Computed values

compound & case & functional & remark & EFS relative to neutral DB + H2(g) [eV] \\
\hline
threefold-coordinated N with a dangling bond (bonded to three Ga) near the HfO2/GaN(0001) interface & 1.2 Å into the GaN from interface 2, the N face, (000-1), of GaN against HfO2, total charge 0, reaction: N• + H2 → N-H + H & r²SCAN & one path at one site in one model; the released atom ends up bonded, not free; the products have a lower arrangement; not checked against measurements & -1.11 \\